BaSiH6 (R-3m) by r2SCAN -> E_f -0.31 eV per atom
barium indium fluoride (BaInF6) (P2/c, #13) by r2SCAN -> E_f -2.94 eV per atom
argyrodite-type Ag8TiS6 by r2SCAN -> E_f -0.40 eV per atom
Cu2Zn3 intermetallic (Fdd2, #43) by r2SCAN -> E_f -0.07 eV per atom; vs observed: Cu2Zn3 (phase not stated): formation enthalpy -16 kcal/mol (298 K)
Sr2RhSnO6 (P21/c) by r2SCAN -> E_f -2.12 eV per atom
SrAgZn11 (C2/m) by r2SCAN -> E_f -0.12 eV per atom
molybdenum rhodium silicide (MoRhSi) (Pnma, #62) by r2SCAN -> E_f -0.58 eV per atom
Sr3Zn2Al4 intermetallic (C2/m, #12) by r2SCAN -> E_f -0.25 eV per atom
strontium calcium bismuth oxide (Sr2Ca2Bi2O) (I4/mmm, #139) by r²SCAN+rVV10 -> E_f -1.80 eV per atom
Cs5BrF4 (C2/m, #12) by r²SCAN+rVV10 -> E_f -2.70 eV per atom
yttrium gold silicide (YAuSi) (P63/mmc, #194) by r2SCAN -> E_f -0.92 eV per atom
lanthanum silver silicide (LaAgSi) (P63/mmc, #194) by r2SCAN -> E_f -0.62 eV per atom
cesium cerium neptunium sulfide (Cs3CeNp3S8) (R-3m, #166) by r²SCAN+rVV10 -> E_f -1.98 eV per atom
Ca2Au5Al2 intermetallic (P4/mmm, #123) by r2SCAN -> E_f -0.62 eV per atom
sodium plutonium iodide (Na3PuI6) (C2, #5) by r²SCAN+U -> E_f -1.48 eV per atom
TlSH (Cmcm, #63) by r2SCAN -> E_f -0.29 eV per atom